crystal  case  method  remark  result
amorphous In-Zn oxide (In:Zn = 5:1)  O atom (bonded to 3 In and 1 Zn; 2.93 Å from the defect) at an O vacancy holding two H (charge +2; as one H on metal and a hydroxyl; the missing O was bonded to 2 In and 1 Zn; nearest metals Zn at 1.9 Å, In at 2.3 Å, In at 2.5 Å, Zn at 2.7 Å and In at 3.4 Å)  LAK on r²SCAN geometries  such values missed their lab check; a learned potential made the glass  C_Q(¹⁷O) 4.52 MHz
amorphous InGaZnO_x (In/Ga/Zn molar ratio 3/2/1)  O atom (bonded to 2 In and 1 Ga; 2.80 Å from the defect) at an O vacancy (charge 0; the missing O was bonded to 1 In and 2 Ga; nearest metals Ga at 1.5 Å, Ga at 1.7 Å, In at 2.7 Å, Ga at 3.3 Å and Zn at 3.6 Å)  r2SCAN  such values missed their lab check; a learned potential made the glass  C_Q(¹⁷O) 5.11 MHz; electric field gradient asymmetry parameter 0.28
glassy Ga2O3  O atom (bonded to 3 Ga; 2.73 Å from the defect) at interstitial H (charge -1; as a hydroxyl; nearest metals Ga at 2.4 Å, Ga at 2.4 Å, Ga at 2.6 Å, Ga at 2.6 Å and Ga at 2.6 Å)  r2SCAN  such values missed their lab check; a learned potential made the glass; metals trap two of the electrons; includes a lasting rearrangement of the glass  C_Q(¹⁷O) 5.66 MHz; electric field gradient asymmetry parameter 0.59
In-Ga-O in the amorphous phase (In:Ga at. ratio 3:1)  O atom (bonded to 2 In and 1 Ga at 1.87 to 2.33 Å), quenched sample no. 7, free of defects  HSE06 on r²SCAN geometries  such values missed their lab check; a learned potential made the glass  C_Q(¹⁷O) -3.69 MHz
amorphous InGaZnO4 quenched at 3 K/ps  O atom (bonded to 1 In, 1 Ga and 1 Zn; 3.08 Å from the defect) at an O vacancy with one H 3.7 Å away (charge -1; as H on metal; the missing O was bonded to 1 In, 1 Ga and 2 Zn; the metals nearest to the vacant site are Ga at 1.2 Å, Ga at 1.7 Å, Ga at 2.8 Å, Zn at 3.0 Å and In at 3.3 Å)  LAK on r²SCAN geometries  such values missed their lab check; a learned potential made the glass; it may ionize in a larger cell; metals trap two of the electrons, and in HSE06 such forms are almost never as stable as charge +1  C_Q(¹⁷O) 4.95 MHz
amorphous InGaZnO_x (In/Ga/Zn molar ratio 2/1/2)  O atom (bonded to 2 In and 1 Zn; 3.49 Å from the defect) at an O vacancy holding one H (charge -1; as H on metal; the missing O was bonded to 2 In and 1 Ga; nearest metals Ga at 1.6 Å, In at 1.6 Å, In at 2.8 Å, Ga at 3.2 Å and Zn at 3.5 Å)  HSE06 on r²SCAN geometries  such values missed their lab check; a learned potential made the glass; it may ionize in a larger cell; metals trap two of the electrons, and in HSE06 such forms are almost never as stable as charge +1  C_Q(¹⁷O) -2.38 MHz
amorphous InGaZnO_x (In/Ga/Zn molar ratio 3/1/1)  O atom (bonded to 2 In and 1 Ga at 1.97 to 2.28 Å), quenched sample no. 5, free of defects  r2SCAN  such values missed their lab check; a learned potential made the glass  C_Q(¹⁷O) -4.07 MHz; electric field gradient asymmetry parameter 0.41
amorphous InGaZnO_x (In/Ga/Zn molar ratio 1/3/6)  O atom (bonded to 1 In, 1 Ga and 1 Zn; 2.84 Å from the defect) at an O vacancy with one H 2.9 Å away (charge -1; as H on metal; the missing O was bonded to 1 Ga and 2 Zn; the metals nearest to the vacant site are Ga at 1.5 Å, Zn at 1.7 Å, Zn at 1.8 Å, Zn at 2.7 Å and Ga at 3.3 Å)  LAK on r²SCAN geometries  such values missed their lab check; a learned potential made the glass; metals trap two of the electrons, and in HSE06 such forms are almost never as stable as charge +1  C_Q(¹⁷O) 4.48 MHz
amorphous InGaZnO_x (In/Ga/Zn molar ratio 1/1/4)  O atom (bonded to 1 Ga and 2 Zn at 1.85 to 1.91 Å), quenched sample no. 6, free of defects  HSE06 on r²SCAN geometries  such values missed their lab check; a learned potential made the glass  C_Q(¹⁷O) 4.98 MHz
amorphous InGaZnO_x (In/Ga/Zn molar ratio 5/1/6)  O atom (bonded to 1 In and 3 Zn; 3.26 Å from the defect) at an O vacancy with one H 3.2 Å away (charge -1; as H on metal; the missing O was bonded to 1 In, 1 Ga and 1 Zn; the metals nearest to the vacant site are In at 1.7 Å, In at 2.0 Å, In at 2.3 Å, Zn at 2.3 Å and Zn at 3.7 Å)  r2SCAN  such values missed their lab check; a learned potential made the glass; the structure isn't a minimum in HSE06; metals trap two of the electrons, and in HSE06 such forms are almost never as stable as charge +1  C_Q(¹⁷O) 2.24 MHz; electric field gradient asymmetry parameter 0.18
In-Zn-O in the amorphous phase (In:Zn at. ratio 2:1)  O atom (bonded to 3 In and 1 Zn; 3.14 Å from the defect) at interstitial H (charge -1; as H on metal; nearest metals In at 1.8 Å, In at 1.8 Å, In at 3.2 Å, In at 3.5 Å and In at 3.6 Å)  HSE06 on r²SCAN geometries  such values missed their lab check; a learned potential made the glass; usually not the lowest form at this charge; includes a lasting rearrangement of the glass; the sign means little, as η is near 1  C_Q(¹⁷O) 1.81 MHz
amorphous InGaZnO_x (In/Ga/Zn molar ratio 2/1/3)  O atom (bonded to 1 In and 4 Zn; 3.13 Å from the defect) at an O vacancy (charge +2; the missing O was bonded to 2 In and 1 Zn; nearest metals Zn at 2.4 Å, Zn at 2.6 Å, In at 2.7 Å, In at 3.0 Å and In at 3.1 Å)  r2SCAN  such values missed their lab check; a learned potential made the glass  C_Q(¹⁷O) -1.90 MHz; electric field gradient asymmetry parameter 0.34
amorphous InGaZnO_x (In/Ga/Zn molar ratio 10/1/1)  O atom (bonded to 3 In and 1 Zn at 1.95 to 2.29 Å), quenched sample no. 6, free of defects  r2SCAN  such values missed their lab check; a learned potential made the glass  C_Q(¹⁷O) -1.32 MHz; electric field gradient asymmetry parameter 0.46
In-Ga-O in the amorphous phase (In:Ga at. ratio 1:2)  O atom (bonded to 2 In and 2 Ga; 2.80 Å from the defect) at an O vacancy holding two H (charge 0; as two H on metals; the missing O was bonded to 3 Ga; nearest metals Ga at 1.9 Å, Ga at 2.3 Å, Ga at 2.4 Å, Ga at 2.9 Å and Ga at 3.0 Å)  r2SCAN  such values missed their lab check; a learned potential made the glass  C_Q(¹⁷O) 4.28 MHz; electric field gradient asymmetry parameter 0.50
amorphous InGaZnO_x (In/Ga/Zn molar ratio 5/1/3)  O atom (bonded to 2 In and 2 Zn; 2.65 Å from the defect) at an O vacancy holding two H (charge 0; as two H on metals; the missing O was bonded to 2 In, 1 Ga and 1 Zn; nearest metals Zn at 2.1 Å, Ga at 2.1 Å, In at 2.2 Å, In at 2.3 Å and In at 3.4 Å)  r2SCAN  such values missed their lab check; a learned potential made the glass  C_Q(¹⁷O) 2.24 MHz; electric field gradient asymmetry parameter 0.59
amorphous InGaZnO_x (In/Ga/Zn molar ratio 4/1/1)  O atom (bonded to 2 Ga and 1 Zn; 3.08 Å from the defect) at an O vacancy holding one H (charge -1; as H on metal; the missing O was bonded to 1 In and 2 Ga; nearest metals Ga at 1.6 Å, In at 1.7 Å, Ga at 2.1 Å, In at 3.5 Å and In at 3.6 Å)  LAK on r²SCAN geometries  such values missed their lab check; a learned potential made the glass; it may ionize in a larger cell; metals trap two of the electrons, and in HSE06 such forms are almost never as stable as charge +1  C_Q(¹⁷O) 4.73 MHz
amorphous InGaZnO_x (In/Ga/Zn molar ratio 1/4/1)  O atom (bonded to 2 Ga and 1 Zn; 3.54 Å from the defect) at interstitial H (charge -1; as H on metal; nearest metals In at 1.9 Å, Ga at 1.9 Å, Zn at 2.6 Å, Ga at 2.8 Å and Zn at 3.1 Å)  HSE06 on r²SCAN geometries  such values missed their lab check; a learned potential made the glass; usually not the lowest form at this charge; includes a lasting rearrangement of the glass  C_Q(¹⁷O) 3.82 MHz
amorphous Ga-Zn oxide (Ga:Zn = 5:1)  O atom (bonded to 2 Ga and 1 Zn; 2.79 Å from the defect) at interstitial H (charge +1; as a hydroxyl; nearest metals Ga at 2.5 Å, Ga at 2.5 Å, Ga at 2.8 Å, Zn at 3.1 Å and Zn at 3.3 Å)  LAK on r²SCAN geometries  such values missed their lab check; a learned potential made the glass  C_Q(¹⁷O) 4.98 MHz
Ga-Zn-O in the amorphous phase (Ga:Zn at. ratio 1:1)  O atom (bonded to 3 Ga; 2.75 Å from the defect) at interstitial H (charge -1; as a hydroxyl; nearest metals Zn at 2.5 Å, Ga at 2.6 Å, Ga at 2.6 Å, Zn at 2.7 Å and Zn at 2.9 Å)  r2SCAN  such values missed their lab check; a learned potential made the glass; metals trap two of the electrons  C_Q(¹⁷O) 5.78 MHz; electric field gradient asymmetry parameter 0.18
amorphous In2O3  O atom (bonded to 4 In; 2.83 Å from the defect) at an O vacancy (charge 0; the missing O was bonded to 4 In; nearest metals In at 2.0 Å, In at 2.1 Å, In at 2.3 Å, In at 2.8 Å and In at 3.4 Å)  r2SCAN  such values missed their lab check; a learned potential made the glass; the structure isn't a minimum in HSE06; it may ionize in a larger cell  C_Q(¹⁷O) 3.19 MHz; electric field gradient asymmetry parameter 0.19
amorphous InGaZnO_x (In/Ga/Zn molar ratio 1/1/2)  O atom (bonded to 2 In and 1 Zn; 3.42 Å from the defect) at an O vacancy holding one H (charge +1; as H on metal; the missing O was bonded to 2 In and 2 Zn; nearest metals Zn at 1.7 Å, In at 2.2 Å, In at 2.5 Å, Zn at 2.7 Å and Ga at 3.2 Å)  r2SCAN  such values missed their lab check; a learned potential made the glass  C_Q(¹⁷O) 3.64 MHz; electric field gradient asymmetry parameter 0.10
amorphous InGaZnO_x (In/Ga/Zn molar ratio 2/3/1)  O atom (bonded to 2 Ga and 1 Zn at 1.85 to 2.01 Å), quenched sample no. 5, free of defects  HSE06 on r²SCAN geometries  such values missed their lab check; a learned potential made the glass  C_Q(¹⁷O) 6.26 MHz
Ga-Zn-O in the amorphous phase (Ga:Zn at. ratio 1:2)  O atom (bonded to 2 Ga and 2 Zn; 3.00 Å from the defect) at an O vacancy holding one H (charge +1; as H on metal; the missing O was bonded to 4 Zn; nearest metals Zn at 1.7 Å, Zn at 1.9 Å, Zn at 2.1 Å, Zn at 2.4 Å and Zn at 3.4 Å)  LAK on r²SCAN geometries  such values missed their lab check; a learned potential made the glass  C_Q(¹⁷O) -3.52 MHz
amorphous Ga-Zn oxide (Ga:Zn = 1:5)  O atom (bonded to 4 Zn; 3.70 Å from the defect) at an O vacancy holding two H (charge +2; as one H on metal and a hydroxyl; the missing O was bonded to 1 Ga and 3 Zn; nearest metals Ga at 1.7 Å, Zn at 2.1 Å, Zn at 2.1 Å, Zn at 2.3 Å and Zn at 3.4 Å)  LAK on r²SCAN geometries  such values missed their lab check; a learned potential made the glass; the sign means little, as η is near 1  C_Q(¹⁷O) 1.28 MHz